Calculations on RuCa$_{3}$LiO$_{6}$ [R$\bar{3}$c, no. 167] with HSE06 yield a net magnetization of 0.00 μ_B/atom.
Calculations on Pt$_{2}$BaO$_{5}$ [P$\bar{1}$, no. 2] with r²SCAN yield a net magnetization of 0.00 μ_B/atom.
Calculations on Mg₂AsBr [#122] with HSE06 yield a net magnetization of 0.00 μ_B/atom.
With r²SCAN+rVV10, we obtain for In$_{2}$Ge$_{2}$S$_{3}$ [I2$_{1}$3, no. 199] a net magnetization of 0.00 μ_B/atom.
Calculations on TaSiN$_{3}$ [Pmn2$_{1}$, no. 31] with r²SCAN yield a net magnetization of 0.00 μ_B/atom.
Calculations on Sn$_{2}$SiTe$_{6}$ [P2$_{1}$/c, no. 14] with r²SCAN+rVV10 yield a net magnetization of 0.00 μ_B/atom.
With r²SCANh, we obtain for AgBF$_{5}$ [P4/n, no. 85] a net magnetization of 0.00 μ_B/atom.
Calculations on Y2VO5 [C2/c] with r²SCAN+U (remark: the magnetic order is undecided) yield a net magnetization of 0.12 μ_B/atom.
With r²SCAN, we obtain for MoZn$_{2}$SrN$_{4}$ [Pnma, no. 62] a net magnetization of 0.00 μ_B/atom.
With r²SCAN, we obtain for AgTa$_{3}$Si [P2$_{1}$/m, no. 11] a net magnetization of 0.00 μ_B/atom.
Calculations on Ba4Mn2Ta2O11F [P42/mmc] with r²SCAN yield a net magnetization of 0.00 μ_B/atom.
With r²SCAN+rVV10, we obtain for ZnAuRhLa [Pmma, no. 51] a net magnetization of 0.00 μ_B/atom.